Computed values

Crystal; Case; Functional; Remark; Carbon 1s ionisation energy referred to the adsorbate-free surface's vacuum level after calibration against a single measured line [eV]
am-SiO₂ with a surface concentration of 4.1 Si-CH₃ moieties per nm²; "C atom (in C4F5; bonded to 2 F and C, and to C of the surface) of reacted hexafluorobutadiene (split into C5H3F5 (with CH3 from the slab, with no bond to the surface) and F (on Si)), coverage 0.69 × 10¹⁴ cm⁻²"; r²SCAN ΔSCF on r²SCAN+rVV10 geometries; "its lab check passed, but had no case like this; one small patch, and a learned potential made the glass; other products may be lower"; 295.70